Ti2AlC MAX phase in P63/mmc, +4.5% biaxial strain in the (10-10) plane by DFT-r2SCAN -> calculated band gap Eg 0.00 eV [measured: unstrained Ti2AlC (MAX phase, P63/mmc): band gap = 0 eV (a metal, no gap)]
CsCl-type RhIn in Pm-3m, +0.5% biaxial strain in the (110) plane by OFR2 -> calculated band gap Eg 0.00 eV
AgCdSbS4 in C2, C2-type ordering by r2SCAN50 -> calculated band gap Eg 3.44 eV
VSSe in P63mc by DFT-HSE06 (remark: not the ground state; doubtful) -> calculated band gap Eg 0.00 eV
Mn3HgS4 in Pmm2, at the lattice parameters of Cd3HgS4 by DFT-HSE06 -> calculated band gap Eg 1.43 eV
NbVO5 in P4/nmm, -1% [001] uniaxial strain by evGW@r2SCAN -> calculated band gap Eg 4.01 eV
aluminum diboride in P6/mmm, +1% [1-100] uniaxial strain by DFT (LDA) -> calculated band gap Eg 0.00 eV
NiPdIn2 in Pmmm, P4/mmm-type ordering by HSE12s -> calculated band gap Eg 0.00 eV